First-principles data

With r2SCAN, we obtain for SrAgMgF6 (space group P42nm) a volume per atom of 15 Å3/atom.